Computed values

r2SCAN+rVV10//rev-vdW-DF2 run on adsorbed layer of Sc atoms on Al/Sc-terminated Al3Sc(111), surface cell area 1.16 nm² (remark: not checked against measurements; may include the slab's own magnetism) finished: mean formation energy per adsorbate at 8.6 per nm², against Sc(s) = 0.00 eV, mean formation energy per adsorbate at 10.3 per nm², against Sc(s) = -0.01 eV
r2SCAN+rVV10//rev-vdW-DF2 run on NH adlayer/MoSi2(10-11) (hexagonal phase, Si-terminated), surface cell area 1.07 nm² (remark: not checked against measurements; the surface itself rearranges; lies above a mixture of thinner and denser layers in rev-vdW-DF2; may be far too high, as forms that rebuild the surface were set aside) finished: mean energy of formation per adsorbate from NH3(g) and H2(g) at 16.9 per nm² = -0.28 eV
rev-vdW-DF2 run on an adlayer of atomic P on Rh(111), 1.01 nm² cell finished: mean energy of formation per adsorbate from PH3(g) and H2(g) at 13.9 per nm² = -1.27 eV, mean energy of formation per adsorbate from PH3(g) and H2(g) at 15.9 per nm² = -1.09 eV
optB88-vdW//rev-vdW-DF2 run on CH(ads) on TiN(100), mixed N–Ti termination, surface cell area 1.07 nm² (remark: not checked against measurements) finished: mean energy of formation per adsorbate from CH4(g) and H2(g) at 0.9 per nm² = 2.41 eV, mean energy of formation per adsorbate from CH4(g) and H2(g) at 3.7 per nm² = 2.39 eV, mean energy of formation per adsorbate from CH4(g) and H2(g) at 5.6 per nm² = 2.39 eV, mean energy of formation per adsorbate from CH4(g) and H2(g) at 7.5 per nm² = 2.40 eV, mean energy of formation per adsorbate from CH4(g) and H2(g) at 9.3 per nm² = 2.45 eV, mean energy of formation per adsorbate from CH4(g) and H2(g) at 11.2 per nm² = 2.48 eV